Within r²SCAN+SOC, YScAs(001) (P4/nmm) (15.5 Å thick) is found to have a surface energy of 1.00 J/m2. The (010) surface of ZnGaSnSb3 (Imm2) (8.9 Å film) was studied in BEEF-vdW (remark: doubtful: it includes the strain energy of another functional's geometry), where its surface energy equals 0.51 J/m2. Within SevenNet-l3i5 (machine-learned potential), Cu2SiTe3(100) (Imm2) (6.3 Å thick) is found to have a surface energy of 0.17 J/m2. Within r2SCAN meta-GGA, MgMnBi2S4Br2(110) (C2/m) (11.1 Å thick) (remark: not the ground state) is found to have a surface energy of 0.38 J/m2. The (110) surface of Mg3ZnIn (C2/m) (8.1 Å film) was studied in PBEsol+D3(BJ) (remark: doubtful: it includes the strain energy of another functional's geometry), where its surface energy equals 1.12 J/m2. Within r2SCAN meta-GGA, MnFe2Ni3(100) (P4/nmm) (7.0 Å thick) is found to have a surface energy of 2.25 J/m2. Sc2CS(11-20) (P6_3/mmc) (8.5 Å thick) was studied in SevenNet-l3i5 (machine-learned potential), where its surface energy equals 1.59 J/m2. In3Ga2Te3Se2(100) (I4/mmm) (4.2 Å thick) was studied in r2SCAN meta-GGA, where its surface energy equals 0.14 J/m2. Within r²SCAN+rVV10, the (100) surface of WMoC2 (Imm2) (5.8 Å film) is found to have a surface energy of 4.16 J/m2. Within HSE06 hybrid DFT, Mo2RhNi(110) (Pmmm) (4.4 Å thick) (remark: doubtful: it includes the strain energy of another functional's geometry) is found to have a surface energy of 2.49 J/m2. Within r²SCAN+SOC, the (0001) surface of Ir2Pt (P-3m1) (13.4 Å film) is found to have a surface energy of 2.68 J/m2. Within r²SCAN+SOC, the (110) surface of Y3Cu (P4/mmm) (7.3 Å film) (remark: doubtful: it includes the strain energy of another functional's geometry) is found to have a surface energy of 1.02 J/m2.